- anatase TiO2 (I41/amd), N on O's site, net spin 0 μB at charge +5 and 1 μB at charge +4: HISS (remark: it has rearranged away from the named sites; one charge is never the lowest (negative U); an unsure charge correction; such barriers missed their lab check, and real ones can be far lower) Marcus barrier for electron capture in charge state +5 0.00 eV
- am-Ga2O3, O atom (bonded to 3 Ga; 3.33 Å from the defect) at an O vacancy (charge +2; the missing O was bonded to 3 Ga; nearest metals Ga at 1.8 Å, Ga at 2.1 Å, Ga at 2.4 Å, Ga at 2.8 Å and Ga at 3.3 Å): r2SCAN meta-GGA (remark: such values missed their lab check; a learned potential made the glass; the structure isn't a minimum in HSE06; includes a lasting rearrangement of the glass) nuclear quadrupole coupling constant C_Q of ¹⁷O 4.79 MHz, EFG asymmetry parameter η 0.30